First-principles data

When a wurtzite Al0.67Sc0.33N(0001) film sandwiched between two Mo(110) electrodes under short-circuit boundary conditions (8 cation planes thick, ordered alloy with zigzag chains of the rarer cation, bcc Mo strained to fit the film, single domain, with Y in place of all the outermost cations at its top interface, at the bottom electrode) is calculated with r2SCAN+rVV10 (remark: this method missed its lab check; an interface reacted; carriers spilled into the film in r2SCAN+rVV10, so barriers and fields reflect a pinned band edge, not the interface; includes any change in the interface's bonding), the change in the electron barrier on polarization switching (pointing away from the electrode minus toward it) is -0.55 eV and the effective screening length is -0.021 Å.
We ran r2SCAN+rVV10 on a shorted capacitor of polar (Pca21) ZrO2 (001) between Ti-ended TiN(111) electrodes (8 cation planes thick, rock-salt TiN strained to fit the film, abrupt single-domain model, polarization counted from cubic fluorite, with 1/2 O removed and 1/2 N added for each outermost cation at its top interface, at the bottom electrode) (remark: this method missed its lab check; a band edge is near the Fermi level in r2SCAN+rVV10, so carriers may spill into the film; electrons in the film probably pin an interface's barrier; includes any change in the interface's bonding) and found that its change in the electron barrier on polarization switching (pointing away from the electrode minus toward it) is 0.61 eV.